Calculated properties

* rutile stannic oxide(100) slab, 4.8 Å film: RPBE+D3 surface energy 1.21 J/m2
* trigonal ScGaN₂(112̄0) slab (P3m1), 6.7 Å film: PET-OMat-S (machine-learned potential) surface energy 1.32 J/m2
* orthorhombic In₂Al₃P₅(100) slab (Imm2), 6.0 Å film: MACE-MPA-0 (machine-learned potential) surface energy 0.71 J/m2
* monoclinic ZrTiS₄(010) slab (P2₁/m), 3.7 Å film: r²SCAN (remark: doubtful: it includes the strain energy of another functional's geometry) surface energy 0.24 J/m2
* hcp Co (P63/mmc), (0001) surface, 13.9 Å film: MEAM (force field) surface energy 2.10 J/m2 [lab value: Co (β (HCP), P63/mmc): mean surface energy 2.1 J/m²]
* orthorhombic Ta₂NbGe₆(001) slab (C222), 6.8 Å film: MACE-MPA-0 (machine-learned potential) surface energy 1.50 J/m2
* hexagonal HfWN₂(112̄0) slab (P6̄m2), 4.4 Å film: PET-OMat-S (machine-learned potential) surface energy 2.03 J/m2
* L12 MnNi₃(111) slab, 4.0 Å film: PBEsol surface energy 2.39 J/m2
* rhombohedral Al₂PAs(112̄0) slab (R3m), 15.8 Å film: PET-OMat-S (machine-learned potential) surface energy 0.76 J/m2
* orthorhombic WMo(010) slab (Cmmm), 13.5 Å film: EAM (force field) surface energy 2.38 J/m2
* Sb4Se3Te3 (C2/m), (010) surface, 4.1 Å film: PBE (remark: doubtful: it includes the strain energy of another functional's geometry) surface energy 0.15 J/m2
* CaSc2CO2 (I4/mmm), (100) surface, 3.9 Å film: PBEsol (remark: doubtful: it includes the strain energy of another functional's geometry) surface energy 0.93 J/m2
* tetragonal palladium monosilicide(001) slab (P4/nmm), 20.1 Å film: r²SCAN (remark: doubtful: it includes the strain energy of another functional's geometry) surface energy 1.08 J/m2
* monoclinic PdNiSi₂(001) slab (P2₁/m), 11.9 Å film: PBE surface energy 1.65 J/m2
* polar orthorhombic zirconium dioxide(100) slab, 5.3 Å film: rigid-ion Morse (force field) surface energy 2.42 J/m2 [lab value: ZrO2 (monoclinic, P21/c): mean surface energy 2.9 J/m² (surface enthalpy, hydrated surface, averaged over facets, calorimetry on nanoparticles)]
* orthorhombic PtCuAl₄(110) slab (Cmme), 8.9 Å film: PBEsol surface energy 1.30 J/m2
* cubic niobium monoxide(110) slab (Pm3̄m), 13.8 Å film: PBEsol surface energy 2.42 J/m2
* rhombohedral Y₂ScAlO₆(112̄0) slab (R3̄), 10.9 Å film: PBEsol surface energy 1.23 J/m2
* rhombohedral GeSnSTe(112̄0) slab (R3m), 4.2 Å film: LDA (remark: doubtful: it includes the strain energy of another functional's geometry) surface energy 0.32 J/m2
* Zr₂AlC MAX phase(112̄0) slab (P6₃/mmc), 4.9 Å film: LDA surface energy 2.32 J/m2
* tetragonal RhNiAs(100) slab (P4/nmm), 5.3 Å film: r²SCAN (remark: doubtful: it includes the strain energy of another functional's geometry) surface energy 1.64 J/m2
* hexagonal close-packed palladium(101̄0) slab, 9.4 Å film: PBEsol surface energy 1.63 J/m2 [lab value: Pd (fcc, Fm-3m): mean surface energy 2.1 J/m²]
* rhombohedral GaAlAs₂(112̄0) slab (R3m), 4.0 Å film: SevenNet-l3i5 (machine-learned potential) surface energy 0.51 J/m2
* orthorhombic SZO(100) slab (Pnma), 8.7 Å film: optB88-vdW (remark: doubtful: it includes the strain energy of another functional's geometry) surface energy 1.48 J/m2
* monoclinic Pb₅S₄Se(100) slab (C2/m), 12.3 Å film: r²SCAN surface energy 0.41 J/m2
* In5PAs4 (I-4), (100) surface, 19.1 Å film: PBEsol surface energy 0.79 J/m2
* cubic potassium iodide(001) slab (Fm3̄m), 18.0 Å film: MACE-MPA-0 (machine-learned potential) surface energy 0.09 J/m2 [lab value: surface energy 0.139 J/m² ((001) face, extrapolated to 0 K, cleavage or contact angle)]
* trigonal Ce₂ZrO₆(101̄0) slab (P3̄m1), 6.5 Å film: PBEsol surface energy 1.31 J/m2
* cubic PtSnS(001) slab (P2₁3), 9.2 Å film: PBE surface energy 0.87 J/m2
* TaN (P63/mmc), (10-10) surface, 7.5 Å film: PBEsol surface energy 2.48 J/m2
* CrB-type ZrNi(001) slab, 10.1 Å film: SevenNet-0 (machine-learned potential) surface energy 1.72 J/m2
* orthorhombic nickel monoboride(001) slab (Cmcm), 5.9 Å film: LDA surface energy 3.08 J/m2